According to r2SCAN, an O atom (bonded to 3 Ga; 3.43 Å from the defect) at an O vacancy with one H 2.5 Å away (charge -1; as H on metal; the missing O was bonded to 2 Ga and 2 Zn; the metals nearest to the vacant site are Zn at 1.6 Å, Ga at 2.1 Å, Ga at 2.2 Å, Zn at 2.4 Å and Ga at 3.6 Å) in amorphous gallium-zinc oxide (2:1 Ga:Zn) (remark: such values missed their lab check; a learned potential made the glass; metals trap two of the electrons) has a ¹⁷O quadrupole coupling constant (C_Q) of 6.55 MHz and an EFG asymmetry parameter η of 0.11.